Relaxed structures from a DFT study of interstitial Li at the Si core of the basal 90° Shockley partial in SiC (P63mc)

They can include metastable forms and reference structures, such as a clean host or a free molecule. Learned potentials proposed many of the starting structures, and made any amorphous part.

The defect in the dipole's cell (C448LiSi448, charge -3), relaxed in r2SCAN:
897
Lattice="19.5304 -20.1947 -1.4829 17.7455 20.1947 1.5496 0 0 12.3107" pbc="T T T"
C 7.013 -2.979 -0.079
Si 5.335 -2.249 -0.085
C 19.123 -17.96 0.013
Si 20.921 -17.344 0
C 15.726 -15.374 0.027
C 20.995 -15.447 0.013
Si 17.492 -14.777 0.023
Si 22.788 -14.832 0.009
C 17.513 -12.888 0.029
C 22.818 -12.923 0.025
Si 15.745 -12.267 0.031
Si 21.047 -12.287 0.028
Si 26.389 -12.319 0.042
C 10.428 -10.42 0.029
C 15.738 -10.389 0.04
C 21.051 -10.39 0.04
C 26.397 -10.398 0.047
Si 13.963 -9.777 0.04
Si 19.272 -9.757 0.042
Si 24.614 -9.755 0.043
C 8.646 -7.957 0.007
C 24.603 -7.841 0.05
Si 10.418 -7.357 0.038
C 26.353 -5.281 0.049
Si 6.936 -4.85 -0.028
Si 28.139 -4.615 0.019
C 33.744 -2.803 0.048
C 28.072 -2.69 -0.027
Si 31.994 -2.161 0.045
Si 26.145 -2.096 0.025
C 13.938 -7.899 0.051
C 19.245 -7.862 0.053
C 29.968 -7.82 0.054
Si 15.693 -7.256 0.056
Si 21.016 -7.232 0.053
Si 26.384 -7.19 0.05
C 10.41 -5.51 0.058
C 15.639 -5.374 0.072
C 20.957 -5.342 0.061
C 31.794 -5.282 0.062
Si 12.136 -4.818 0.076
Si 17.386 -4.726 0.07
Si 22.726 -4.696 0.059
C 12.084 -2.936 0.117
C 17.27 -2.835 0.083
C 22.605 -2.804 0.065
Si 10.321 -2.402 0.144
Si 15.477 -2.216 0.1
Si 20.783 -2.187 0.071
C 15.256 -0.333 0.122
C 20.566 -0.305 0.079
C 25.775 -0.252 0.051
C 32.201 -0.222 0.107
Si 18.765 0.322 0.087
Si 13.428 0.277 0.174
C 9.915 -0.573 0.425
Li 30.25 -0.742 0.454
C 8.305 -0.552 1.111
Si 7.891 -2.381 1.446
C 2.935 -0.316 1.449
Si 4.766 0.295 1.395
Si 6.791 2.758 1.448
C 23.666 -15.47 1.545
Si 7.767 -7.352 1.54
C 7.779 -5.498 1.525
C 4.439 -2.878 1.465
Si 2.718 -2.208 1.476
C 28.423 -0.232 1.455
C 4.947 2.185 1.453
Si 28.19 2.995 1.549
C 6.826 4.674 1.497
C 8.637 7.218 1.549
Si 10.427 10.441 1.543
C 15.798 12.314 1.541
C 21.101 12.28 1.54
Si 17.584 12.935 1.538
Si 22.873 12.885 1.54
Si 12.231 12.994 1.546
C 17.643 14.827 1.525
C 22.909 14.761 1.521
Si 14.094 15.491 1.533
Si 19.437 15.455 1.518
C 19.557 17.35 1.495
Si 17.816 18.003 1.507
Si 18.276 -17.318 1.559
C 18.347 -15.427 1.561
Si 14.853 -14.753 1.567
Si 20.125 -14.808 1.556
C 14.865 -12.876 1.57
C 20.158 -12.908 1.565
C 25.49 -12.947 1.575
Si 13.093 -12.271 1.57
Si 18.392 -12.275 1.571
Si 23.714 -12.301 1.569
C 13.088 -10.404 1.576
C 18.39 -10.387 1.581
C 23.723 -10.394 1.58
Si 11.312 -9.809 1.571
Si 16.614 -9.761 1.582
Si 21.94 -9.757 1.581
Si 27.288 -9.75 1.589
C 11.299 -7.947 1.577
C 16.584 -7.872 1.594
C 21.92 -7.854 1.591
C 27.288 -7.823 1.59
Si 13.05 -7.297 1.591
Si 18.347 -7.241 1.595
Si 23.697 -7.215 1.591
Si 29.069 -7.168 1.59
C 13.015 -5.426 1.612
C 18.287 -5.355 1.606
C 23.65 -5.319 1.597
C 29.06 -5.231 1.584
Si 9.541 -4.915 1.599
Si 14.747 -4.75 1.615
Si 20.045 -4.714 1.603
Si 25.428 -4.657 1.597
Si 30.867 -4.596 1.586
C 14.649 -2.859 1.638
C 19.922 -2.823 1.61
C 25.33 -2.759 1.607
C 30.88 -2.613 1.575
Si 18.118 -2.201 1.62
Si 23.47 -2.16 1.606
Si 34.681 -2.168 1.583
Si 28.802 -2.101 1.588
C 17.912 -0.317 1.627
C 23.217 -0.284 1.623
C 34.909 -0.278 1.573
Si 16.104 0.309 1.65
Si 21.418 0.332 1.618
Si 36.708 0.345 1.556
Si 26.627 0.387 1.591
C 10.516 2.083 1.64
C 15.94 2.203 1.623
C 21.253 2.226 1.6
C 26.485 2.287 1.573
C 31.677 2.42 1.585
Si 12.305 2.765 1.631
Si 17.702 2.836 1.608
Si 22.999 2.862 1.591
Si 33.432 2.95 1.577
C 12.241 4.672 1.591
C 17.617 4.727 1.588
C 22.927 4.75 1.58
C 28.188 4.852 1.565
Si 8.631 5.278 1.556
Si 14.022 5.33 1.587
Si 19.383 5.362 1.581
Si 24.677 5.406 1.577
Si 29.954 5.453 1.572
C 13.992 7.242 1.569
C 19.34 7.257 1.568
C 24.647 7.285 1.571
C 29.956 7.323 1.577
Si 12.203 7.865 1.563
Si 17.559 7.88 1.567
Si 22.874 7.883 1.568
Si 28.18 7.914 1.574
C 12.205 9.783 1.551
C 17.55 9.773 1.555
C 22.858 9.759 1.558
Si 15.775 10.411 1.552
Si 21.092 10.393 1.554
Si 26.397 10.374 1.566
C 9.558 -3.086 1.656
Si 12.865 -2.258 1.664
C 12.584 -0.379 1.739
Si 31.561 0.593 1.767
Si 10.708 0.182 1.874
Si 7.488 0.212 2.758
Si 29.396 0.569 2.826
C 5.614 -0.361 2.907
C 7.013 -2.979 2.999
Si 5.335 -2.249 2.992
Si 2.084 0.327 2.999
C 7.694 2.106 2.979
C 2.254 2.215 3.018
Si 4.065 2.826 3.001
Si 5.936 5.328 3.038
C 19.127 -17.962 3.095
Si 20.923 -17.344 3.08
C 15.703 -15.412 3.103
C 20.996 -15.448 3.092
Si 17.477 -14.795 3.101
Si 22.788 -14.833 3.089
C 17.505 -12.9 3.106
C 22.818 -12.923 3.104
Si 15.742 -12.269 3.112
Si 21.047 -12.287 3.107
Si 26.389 -12.319 3.121
C 10.428 -10.421 3.106
C 15.737 -10.39 3.12
C 21.052 -10.39 3.119
C 26.397 -10.398 3.125
Si 13.962 -9.778 3.118
Si 19.273 -9.758 3.122
Si 24.615 -9.754 3.122
C 8.646 -7.957 3.084
C 13.938 -7.9 3.129
C 19.245 -7.862 3.132
C 24.604 -7.84 3.129
C 29.968 -7.819 3.13
Si 10.418 -7.358 3.115
Si 15.693 -7.257 3.135
Si 21.016 -7.232 3.132
Si 26.385 -7.19 3.131
C 10.41 -5.51 3.136
C 20.957 -5.342 3.139
C 26.356 -5.28 3.137
C 31.793 -5.28 3.109
Si 6.936 -4.85 3.05
Si 17.386 -4.726 3.148
Si 22.725 -4.696 3.138
Si 28.144 -4.615 3.147
C 22.602 -2.806 3.144
C 33.725 -2.797 3.106
Si 20.781 -2.188 3.148
Si 31.954 -2.097 3.122
C 20.559 -0.307 3.149
Si 34.122 0.367 3.138
C 18.606 2.215 3.146
C 23.883 2.248 3.128
C 34.246 2.261 3.116
C 29.057 2.387 3.064
Si 9.544 2.688 3.136
Si 20.36 2.847 3.136
Si 25.608 2.912 3.118
Si 30.802 3.008 3.121
C 9.534 4.626 3.111
C 14.938 4.712 3.131
C 20.278 4.735 3.121
C 25.563 4.793 3.106
C 30.829 4.86 3.121
Si 11.321 5.294 3.121
Si 16.71 5.353 3.124
Si 22.037 5.372 3.116
Si 27.312 5.444 3.107
C 11.312 7.222 3.103
C 16.671 7.254 3.108
C 21.998 7.261 3.106
C 27.299 7.312 3.111
Si 9.529 7.863 3.089
Si 14.884 7.875 3.105
Si 20.223 7.879 3.105
Si 25.525 7.898 3.107
C 9.536 9.79 3.081
C 14.88 9.777 3.092
C 20.208 9.765 3.094
C 25.512 9.763 3.104
Si 13.101 10.424 3.088
Si 18.439 10.404 3.091
Si 23.74 10.379 3.096
C 13.122 12.34 3.078
C 18.458 12.3 3.078
C 23.74 12.253 3.083
Si 20.236 12.918 3.076
Si 14.917 12.952 3.078
C 14.972 14.848 3.068
C 20.29 14.806 3.059
Si 22.073 15.423 3.053
Si 16.779 15.471 3.063
C 16.9 17.367 3.051
C 15.639 -5.375 3.15
Si 12.136 -4.818 3.154
C 12.084 -2.936 3.195
C 17.27 -2.835 3.16
C 28.076 -2.687 3.182
Si 10.321 -2.402 3.222
Si 15.477 -2.216 3.177
Si 26.182 -2.097 3.175
C 15.255 -0.333 3.199
C 25.908 -0.229 3.195
C 32.38 -0.239 3.186
Si 18.763 0.321 3.16
Si 24.076 0.359 3.163
C 13.249 2.17 3.18
Si 15.018 2.818 3.159
Si 13.428 0.277 3.252
C 9.915 -0.573 3.503
C 8.305 -0.553 4.189
C 4.439 -2.878 4.543
Si 7.891 -2.381 4.524
C 2.935 -0.316 4.529
C 29.688 -0.196 4.526
Si 4.766 0.295 4.473
C 4.947 2.185 4.532
Si 6.791 2.757 4.527
Si 18.26 -17.327 4.634
C 23.666 -15.471 4.623
C 18.339 -15.435 4.637
Si 14.838 -14.775 4.643
Si 20.12 -14.811 4.632
C 14.86 -12.89 4.646
C 20.155 -12.911 4.642
Si 13.093 -12.273 4.649
Si 18.388 -12.281 4.647
Si 23.715 -12.3 4.647
Si 11.312 -9.81 4.648
Si 7.767 -7.352 4.618
C 7.779 -5.498 4.603
Si 2.719 -2.208 4.554
Si 29.203 -2.035 4.632
Si 36.72 0.341 4.647
C 31.611 2.291 4.648
Si 28.189 2.969 4.629
C 6.826 4.674 4.575
C 28.193 4.84 4.636
Si 8.632 5.278 4.633
Si 24.678 5.403 4.647
C 8.637 7.218 4.627
C 13.992 7.242 4.646
C 19.34 7.257 4.645
C 24.648 7.283 4.643
Si 12.203 7.865 4.64
Si 17.56 7.88 4.644
Si 22.875 7.883 4.643
C 12.205 9.783 4.627
C 17.55 9.773 4.632
C 22.859 9.758 4.636
Si 10.427 10.442 4.619
Si 15.775 10.411 4.629
Si 21.092 10.393 4.631
Si 26.397 10.374 4.643
C 15.799 12.314 4.617
C 21.101 12.28 4.617
Si 17.585 12.934 4.615
Si 22.873 12.885 4.617
Si 12.231 12.997 4.607
C 17.644 14.826 4.602
C 22.91 14.76 4.599
Si 14.089 15.503 4.601
Si 19.437 15.454 4.595
C 19.559 17.349 4.572
Si 17.819 18.003 4.585
C 18.02 19.896 4.576
C 25.49 -12.946 4.653
C 13.088 -10.405 4.654
C 18.389 -10.391 4.658
C 23.724 -10.392 4.659
Si 16.614 -9.762 4.66
Si 21.941 -9.756 4.659
Si 27.289 -9.749 4.667
C 11.3 -7.948 4.655
C 16.584 -7.873 4.672
C 21.921 -7.854 4.669
C 27.292 -7.822 4.669
Si 13.05 -7.298 4.669
Si 18.347 -7.241 4.673
Si 23.698 -7.213 4.669
Si 29.075 -7.172 4.673
C 13.015 -5.426 4.689
C 18.287 -5.355 4.684
C 23.649 -5.319 4.676
C 29.088 -5.245 4.67
Si 9.541 -4.915 4.676
Si 14.747 -4.75 4.693
Si 20.045 -4.714 4.681
Si 25.425 -4.651 4.68
Si 30.918 -4.647 4.664
C 9.558 -3.087 4.734
C 14.649 -2.859 4.715
C 19.921 -2.823 4.687
C 25.311 -2.759 4.695
C 30.998 -2.752 4.657
Si 12.865 -2.258 4.742
Si 18.117 -2.2 4.697
Si 23.463 -2.158 4.687
Si 34.675 -2.173 4.651
C 17.911 -0.316 4.702
C 23.197 -0.285 4.679
C 34.936 -0.284 4.671
Si 16.103 0.31 4.727
Si 21.41 0.332 4.68
Si 31.47 0.392 4.678
C 10.516 2.083 4.718
C 15.939 2.203 4.7
C 21.251 2.226 4.672
C 26.449 2.361 4.668
Si 12.305 2.765 4.708
Si 17.701 2.837 4.684
Si 22.998 2.865 4.667
Si 33.384 2.893 4.653
C 12.242 4.672 4.668
C 17.617 4.728 4.665
C 22.927 4.752 4.654
Si 14.022 5.33 4.665
Si 19.383 5.362 4.658
Si 29.951 5.454 4.66
C 29.955 7.324 4.659
Si 28.18 7.913 4.652
C 12.584 -0.378 4.817
Si 26.644 0.492 4.832
Si 10.708 0.182 4.951
Si 7.488 0.212 5.836
C 5.614 -0.361 5.986
Si 6.936 -4.85 6.128
C 7.013 -2.98 6.077
Si 5.335 -2.249 6.07
Si 2.086 0.326 6.082
Si 28.754 0.513 6.094
C 7.694 2.106 6.057
C 2.254 2.214 6.097
Si 4.065 2.826 6.079
Si 5.935 5.328 6.117
C 13.121 12.343 6.149
C 14.97 14.849 6.14
C 20.29 14.806 6.137
Si 22.073 15.423 6.131
Si 16.777 15.47 6.138
C 16.898 17.364 6.125
C 19.115 -17.965 6.17
Si 20.916 -17.347 6.157
C 20.992 -15.45 6.168
C 15.698 -15.419 6.18
Si 17.471 -14.801 6.177
Si 22.786 -14.833 6.165
C 17.503 -12.905 6.183
C 22.816 -12.923 6.181
Si 15.74 -12.275 6.186
Si 21.045 -12.288 6.184
Si 26.389 -12.318 6.198
C 10.428 -10.422 6.182
C 15.736 -10.394 6.196
C 21.051 -10.391 6.196
C 26.399 -10.398 6.203
Si 13.962 -9.778 6.195
Si 19.272 -9.759 6.198
Si 24.618 -9.75 6.199
C 8.646 -7.958 6.162
C 13.938 -7.9 6.206
C 19.245 -7.863 6.209
C 24.612 -7.832 6.206
C 29.972 -7.826 6.21
Si 10.418 -7.358 6.193
Si 15.692 -7.257 6.212
Si 21.017 -7.231 6.209
Si 26.396 -7.175 6.207
C 10.41 -5.51 6.213
C 15.639 -5.374 6.228
C 20.956 -5.342 6.217
C 26.376 -5.256 6.21
C 31.81 -5.313 6.201
Si 12.136 -4.818 6.232
Si 17.385 -4.726 6.225
Si 22.725 -4.694 6.216
Si 28.172 -4.56 6.2
C 17.27 -2.835 6.237
C 22.597 -2.804 6.221
C 33.74 -2.806 6.191
C 28.167 -2.58 6.187
Si 20.779 -2.186 6.225
Si 26.192 -2.053 6.226
Si 31.969 -2.14 6.199
C 20.557 -0.304 6.221
C 32.276 -0.258 6.209
Si 18.761 0.322 6.234
Si 24.005 0.358 6.238
Si 34.064 0.357 6.194
C 18.604 2.216 6.223
C 34.224 2.247 6.19
C 23.862 2.254 6.207
C 29.022 2.378 6.164
Si 9.544 2.688 6.214
Si 15.019 2.818 6.237
Si 20.358 2.847 6.211
Si 25.581 2.944 6.204
Si 30.77 2.935 6.188
C 9.534 4.626 6.188
C 14.939 4.712 6.208
C 20.278 4.736 6.198
C 25.552 4.816 6.19
C 30.82 4.817 6.192
Si 11.321 5.294 6.199
Si 16.711 5.353 6.201
Si 22.037 5.373 6.192
Si 27.311 5.44 6.18
C 11.312 7.222 6.18
C 16.672 7.254 6.185
C 21.998 7.262 6.183
C 27.299 7.311 6.186
Si 9.53 7.863 6.167
Si 14.884 7.875 6.183
Si 20.223 7.88 6.182
Si 25.524 7.897 6.183
C 9.537 9.789 6.158
C 14.88 9.778 6.169
C 20.208 9.765 6.172
C 25.512 9.762 6.18
Si 13.101 10.425 6.162
Si 18.439 10.404 6.169
Si 23.74 10.379 6.173
C 18.457 12.3 6.156
C 23.74 12.253 6.16
Si 20.235 12.918 6.153
Si 14.916 12.953 6.152
C 12.084 -2.937 6.272
Si 10.321 -2.402 6.299
Si 15.476 -2.216 6.254
C 15.256 -0.332 6.276
C 25.732 -0.235 6.273
Si 13.428 0.277 6.329
C 13.249 2.17 6.258
C 9.915 -0.573 6.581
C 8.305 -0.553 7.267
C 4.438 -2.878 7.621
Si 7.891 -2.381 7.601
Si 2.717 -2.209 7.632
C 2.935 -0.317 7.61
Si 4.766 0.294 7.553
C 4.947 2.184 7.61
Si 6.791 2.757 7.604
C 19.557 17.348 7.65
Si 18.255 -17.327 7.709
C 23.665 -15.472 7.7
C 18.337 -15.436 7.714
Si 14.84 -14.773 7.719
Si 20.118 -14.813 7.71
C 14.861 -12.889 7.724
C 20.154 -12.911 7.719
C 25.49 -12.947 7.73
Si 13.094 -12.273 7.723
Si 18.387 -12.282 7.723
Si 23.715 -12.299 7.723
C 13.088 -10.405 7.731
C 18.388 -10.392 7.734
C 23.724 -10.391 7.735
Si 11.312 -9.811 7.725
Si 16.613 -9.762 7.736
Si 21.942 -9.756 7.736
Si 27.29 -9.748 7.744
C 11.299 -7.948 7.732
C 16.584 -7.873 7.748
C 21.922 -7.852 7.745
C 27.293 -7.82 7.745
Si 7.766 -7.353 7.696
Si 13.05 -7.298 7.746
Si 18.347 -7.241 7.749
Si 23.701 -7.21 7.746
Si 29.075 -7.166 7.744
C 7.779 -5.498 7.68
C 29.088 -5.232 7.737
Si 30.92 -4.652 7.74
Si 25.433 -4.643 7.749
C 31.003 -2.759 7.736
Si 34.674 -2.177 7.73
Si 29.208 -2.021 7.712
C 34.896 -0.286 7.735
C 29.67 -0.191 7.652
Si 36.698 0.34 7.717
Si 31.418 0.388 7.728
C 31.603 2.279 7.726
C 26.431 2.376 7.739
Si 22.987 2.868 7.744
Si 33.371 2.886 7.727
Si 28.17 2.986 7.709
C 6.826 4.673 7.653
C 12.242 4.672 7.746
C 17.618 4.727 7.742
C 22.922 4.756 7.733
C 28.186 4.853 7.721
Si 8.632 5.278 7.711
Si 14.022 5.329 7.743
Si 19.384 5.362 7.736
Si 24.67 5.419 7.727
Si 29.952 5.442 7.729
C 8.637 7.217 7.705
C 13.993 7.241 7.724
C 19.341 7.257 7.723
C 24.644 7.294 7.723
C 29.957 7.317 7.734
Si 12.204 7.865 7.717
Si 17.56 7.88 7.722
Si 22.872 7.887 7.721
Si 28.181 7.912 7.727
C 12.207 9.782 7.704
C 17.55 9.773 7.71
C 22.857 9.761 7.713
Si 10.428 10.439 7.698
Si 15.775 10.411 7.706
Si 21.09 10.394 7.709
Si 26.397 10.372 7.72
C 15.797 12.315 7.694
C 21.1 12.281 7.695
Si 17.583 12.935 7.692
Si 22.873 12.885 7.695
Si 12.238 12.981 7.692
C 17.643 14.826 7.679
C 22.909 14.761 7.676
Si 14.097 15.493 7.682
Si 19.436 15.454 7.672
Si 17.816 18.001 7.662
C 18.027 19.893 7.663
C 13.015 -5.426 7.767
C 18.286 -5.355 7.761
C 23.653 -5.315 7.751
Si 9.541 -4.915 7.754
Si 14.747 -4.75 7.77
Si 20.044 -4.713 7.758
C 9.558 -3.087 7.811
C 14.649 -2.859 7.793
C 19.919 -2.822 7.764
C 25.327 -2.756 7.753
Si 12.866 -2.258 7.819
Si 18.117 -2.199 7.774
Si 23.465 -2.152 7.757
C 17.912 -0.315 7.78
C 23.159 -0.285 7.766
Si 16.104 0.31 7.804
Si 21.391 0.333 7.765
Si 26.65 0.489 7.781
C 10.517 2.083 7.796
C 15.94 2.203 7.778
C 21.242 2.228 7.752
Si 12.305 2.765 7.786
Si 17.702 2.836 7.762
C 12.585 -0.378 7.895
Si 10.708 0.182 8.029
Si 7.488 0.212 8.913
Si 5.335 -2.249 9.148
C 5.615 -0.361 9.063
C 7.695 2.106 9.135
C 19.115 -17.963 9.246
Si 20.917 -17.346 9.232
C 20.992 -15.449 9.245
Si 22.787 -14.834 9.242
C 8.646 -7.957 9.24
Si 6.936 -4.85 9.205
C 7.013 -2.98 9.154
Si 2.077 0.326 9.157
Si 28.771 0.513 9.179
C 2.25 2.214 9.173
C 29.026 2.389 9.247
Si 4.063 2.825 9.156
Si 5.935 5.328 9.193
Si 9.53 7.862 9.244
C 9.536 9.787 9.236
C 14.882 9.776 9.248
C 20.208 9.765 9.25
Si 13.104 10.42 9.243
Si 18.438 10.404 9.247
C 13.125 12.333 9.233
C 18.456 12.3 9.234
C 23.739 12.254 9.238
Si 20.235 12.919 9.231
Si 14.917 12.95 9.232
C 14.974 14.846 9.223
C 20.289 14.806 9.215
Si 22.072 15.423 9.208
Si 16.778 15.47 9.217
C 16.898 17.366 9.205
C 15.7 -15.414 9.259
Si 17.475 -14.797 9.255
C 17.504 -12.902 9.262
C 22.817 -12.923 9.258
Si 15.741 -12.271 9.263
Si 21.046 -12.288 9.26
Si 26.389 -12.319 9.275
C 10.428 -10.421 9.262
C 15.737 -10.392 9.273
C 21.051 -10.391 9.272
C 26.398 -10.398 9.279
Si 13.962 -9.778 9.272
Si 19.272 -9.758 9.274
Si 24.618 -9.75 9.276
C 13.938 -7.9 9.284
C 19.245 -7.862 9.286
C 24.61 -7.834 9.283
C 29.971 -7.827 9.284
Si 10.418 -7.358 9.27
Si 15.692 -7.257 9.289
Si 21.016 -7.231 9.285
Si 26.394 -7.178 9.283
C 10.41 -5.51 9.291
C 15.639 -5.374 9.305
C 20.956 -5.342 9.293
C 26.374 -5.261 9.284
C 31.809 -5.314 9.281
Si 12.136 -4.818 9.309
Si 17.386 -4.726 9.303
Si 22.724 -4.695 9.29
Si 28.169 -4.571 9.269
C 12.084 -2.936 9.35
C 17.271 -2.834 9.316
C 22.595 -2.805 9.293
C 33.737 -2.806 9.273
C 28.158 -2.598 9.253
Si 15.477 -2.216 9.333
Si 20.777 -2.186 9.301
Si 26.185 -2.06 9.283
Si 31.966 -2.139 9.27
C 20.549 -0.304 9.308
C 32.256 -0.256 9.281
C 25.765 -0.236 9.308
Si 18.758 0.322 9.317
Si 24.013 0.355 9.294
Si 34.045 0.358 9.27
C 13.25 2.17 9.335
C 18.603 2.216 9.303
C 34.218 2.246 9.267
C 23.857 2.253 9.282
Si 9.544 2.688 9.291
Si 15.019 2.818 9.315
Si 20.357 2.848 9.292
Si 30.77 2.942 9.258
Si 25.568 2.958 9.262
C 9.534 4.626 9.266
C 14.939 4.712 9.286
C 20.278 4.737 9.278
C 25.546 4.829 9.266
C 30.823 4.821 9.268
Si 11.321 5.294 9.277
Si 16.712 5.353 9.279
Si 22.037 5.374 9.273
Si 27.303 5.458 9.254
C 11.312 7.222 9.258
C 16.673 7.253 9.263
C 21.998 7.263 9.263
C 27.296 7.322 9.263
Si 14.885 7.873 9.261
Si 20.223 7.88 9.261
Si 25.521 7.901 9.263
C 25.51 9.765 9.26
Si 23.739 10.38 9.251
Si 10.321 -2.402 9.377
C 15.258 -0.332 9.355
Si 13.429 0.277 9.407
C 9.915 -0.573 9.658
C 8.306 -0.553 10.345
Si 4.766 0.295 10.627
C 4.438 -2.878 10.698
Si 7.891 -2.382 10.679
Si 2.717 -2.208 10.71
C 2.934 -0.316 10.683
C 4.947 2.184 10.686
Si 6.791 2.757 10.682
C 6.826 4.673 10.73
C 19.555 17.35 10.729
Si 17.813 18.002 10.74
C 18.008 19.895 10.738
Si 18.266 -17.323 10.787
C 23.665 -15.471 10.777
C 18.343 -15.431 10.792
Si 14.846 -14.763 10.798
Si 20.123 -14.809 10.786
C 14.862 -12.882 10.802
C 20.157 -12.909 10.797
C 25.49 -12.947 10.808
Si 13.094 -12.27 10.801
Si 18.391 -12.275 10.8
Si 23.714 -12.3 10.8
C 13.088 -10.403 10.809
C 18.39 -10.388 10.811
C 23.723 -10.393 10.811
Si 11.312 -9.809 10.803
Si 16.614 -9.76 10.814
Si 21.94 -9.757 10.813
Si 27.288 -9.75 10.821
C 11.299 -7.947 10.81
C 16.584 -7.872 10.826
C 21.919 -7.855 10.822
C 27.291 -7.823 10.822
Si 7.767 -7.352 10.773
Si 13.05 -7.297 10.824
Si 18.347 -7.241 10.827
Si 23.697 -7.215 10.822
Si 29.074 -7.174 10.818
C 7.779 -5.498 10.758
C 13.016 -5.426 10.845
C 18.287 -5.355 10.839
C 23.646 -5.321 10.827
C 29.085 -5.248 10.808
Si 9.541 -4.915 10.831
Si 14.747 -4.75 10.848
Si 20.045 -4.713 10.835
Si 25.422 -4.657 10.819
Si 30.915 -4.656 10.816
C 19.923 -2.822 10.844
C 25.303 -2.77 10.81
C 30.999 -2.757 10.816
Si 23.458 -2.157 10.826
Si 34.672 -2.172 10.805
Si 29.18 -2.071 10.772
C 23.177 -0.284 10.839
C 34.871 -0.28 10.821
C 29.671 -0.214 10.789
Si 21.4 0.334 10.843
Si 36.688 0.343 10.798
Si 31.429 0.412 10.802
Si 26.63 0.531 10.81
C 21.246 2.227 10.833
C 31.604 2.289 10.805
C 26.427 2.4 10.793
Si 17.702 2.836 10.841
Si 22.993 2.865 10.823
Si 33.377 2.892 10.805
Si 28.167 3.032 10.764
C 12.242 4.672 10.824
C 17.617 4.727 10.821
C 22.925 4.753 10.814
C 28.185 4.879 10.792
Si 8.631 5.278 10.789
Si 14.022 5.329 10.82
Si 19.383 5.362 10.815
Si 24.674 5.41 10.811
Si 29.955 5.454 10.802
C 8.637 7.218 10.782
C 13.993 7.241 10.802
C 19.341 7.257 10.802
C 24.647 7.288 10.806
C 29.958 7.324 10.81
Si 12.204 7.865 10.796
Si 17.56 7.879 10.8
Si 22.874 7.885 10.801
Si 28.18 7.914 10.806
C 12.207 9.782 10.784
C 17.55 9.773 10.788
C 22.858 9.76 10.792
Si 10.428 10.438 10.774
Si 15.775 10.411 10.785
Si 21.091 10.394 10.787
Si 26.397 10.374 10.799
C 15.797 12.314 10.775
C 21.1 12.281 10.773
Si 17.583 12.935 10.771
Si 22.873 12.886 10.773
Si 12.238 12.98 10.77
C 17.642 14.827 10.759
C 22.909 14.761 10.754
Si 14.095 15.492 10.761
Si 19.436 15.455 10.751
C 9.558 -3.087 10.889
C 14.649 -2.859 10.871
Si 12.866 -2.258 10.897
Si 18.118 -2.2 10.854
C 17.913 -0.316 10.863
Si 16.104 0.31 10.885
C 10.516 2.083 10.873
C 15.94 2.203 10.857
Si 12.305 2.765 10.864
C 12.585 -0.378 10.972
Si 10.708 0.182 11.107
Si 7.488 0.212 11.99
Si 28.6 0.635 12.043
C 5.614 -0.361 12.14
Si 2.081 0.327 12.231
C 7.694 2.106 12.212
C 2.252 2.215 12.249
Si 4.064 2.826 12.232
C 34.227 2.259 12.346
C 29.03 2.416 12.31
Si 30.79 2.961 12.339
C 9.534 4.626 12.343
C 30.824 4.833 12.344
Si 5.935 5.328 12.271
Si 27.308 5.452 12.34
C 11.312 7.222 12.336
C 16.672 7.254 12.341
C 21.998 7.261 12.341
C 27.298 7.318 12.345
Si 9.53 7.862 12.322
Si 14.884 7.875 12.339
Si 20.223 7.879 12.339
Si 25.523 7.9 12.343
C 9.536 9.789 12.314
C 14.88 9.778 12.326
C 20.208 9.765 12.328
C 25.512 9.765 12.338
Si 13.101 10.424 12.323
Si 18.439 10.404 12.325
Si 23.74 10.38 12.329
C 13.121 12.342 12.317
C 18.457 12.3 12.312
C 23.739 12.254 12.316
Si 20.235 12.919 12.309
Si 14.916 12.951 12.312
C 14.97 14.848 12.304
C 20.289 14.806 12.292
Si 22.072 15.423 12.286
Si 16.776 15.471 12.297
C 16.894 17.369 12.285
Si 24.023 0.349 12.371
Si 34.036 0.375 12.37
C 13.249 2.17 12.413
C 18.606 2.215 12.382
C 23.872 2.247 12.364
Si 9.544 2.688 12.369
Si 15.019 2.818 12.393
Si 20.36 2.847 12.371
Si 25.595 2.924 12.353
C 14.939 4.712 12.364
C 20.279 4.735 12.356
C 25.558 4.802 12.355
Si 11.321 5.294 12.354
Si 16.711 5.353 12.357
Si 22.038 5.372 12.351
C 18.017 19.896 13.807
